Simulation summary

Within DFT-PBEsol, a film with its surfaces parallel to the (11-20) planes of Al2Si2Sr (about 8 Å thick (on the ordered crystal's own axes), with Y for the outermost Sr) (remark: doubtful) is found to have an average DOS within approximately ±0.2 eV of the Fermi level of 0.465 states/eV per atom. A (11-20)-oriented surface of AuGaSc [P6_3mc] (8.9 Å film) was studied in DFT (r2SCAN), where its average DOS within approximately ±0.2 eV of the Fermi level equals 0.602 states/eV per atom. Within DFT-PBEsol, a film with its surfaces parallel to the (110) planes of Al2Cu (about 12 Å thick, with In for the outermost Al) is found to have an average DOS within approximately ±0.2 eV of the Fermi level of 0.336 states/eV per atom. A film with its surfaces parallel to the (10-10) planes of Mg2O3Zn (about 10 Å thick ({211} on the underlying cubic axes), with Cu for the outermost Mg) was studied in DFT-PBEsol, where its average DOS within approximately ±0.2 eV of the Fermi level equals 0.435 states/eV per atom. Within DFT-PBEsol, the (100) surface of CaN2 [I4/mmm] (5.4 Å film) is found to have an average DOS within approximately ±0.2 eV of the Fermi level of 0.618 states/eV per atom. A (010)-oriented surface of Ge2Pt [Pnnm] (9.3 Å film) was studied in DFT (LDA), where its average DOS within approximately ±0.2 eV of the Fermi level equals 0.619 states/eV per atom. Within DFT-PBE, a film with its surfaces parallel to the (001) planes of MoPt (about 10 Å thick ({10-10} on the underlying hexagonal axes), with Ge for the outermost Pt) is found to have an average DOS within approximately ±0.2 eV of the Fermi level of 0.676 states/eV per atom. Within DFT-PBE, a (111)-oriented surface of body-centered cubic K (12.0 Å film) (remark: doubtful) is found to have an average DOS within approximately ±0.2 eV of the Fermi level of 0.878 states/eV per atom. The (100) surface of Zr4TiC5 [C2/m] (9.5 Å film) was studied in DFT (r2SCAN), where its average DOS within approximately ±0.2 eV of the Fermi level equals 0.458 states/eV per atom. Within DFT-PBE, a (110) film of Sc2BC2 (about 9 Å thick, with Ga for the outermost Sc) is found to have an average DOS within approximately ±0.2 eV of the Fermi level of 0.335 states/eV per atom. Within DFT (LDA), Hf3S3SeTe2 [P31m] (remark: doubtful) is found to have an average DOS within approximately ±0.2 eV of the Fermi level of 0.106 states/eV per atom. Within DFT-PBE, a film with its surfaces parallel to the (101) planes of BaMn2P2 (about 11 Å thick, with Sb for the outermost P) is found to have an average DOS within approximately ±0.2 eV of the Fermi level of 0.650 states/eV per atom, a spin polarization near E_F of -27.14 % and a maximum spin magnetic moment on a single atom of 2.965 μ_B.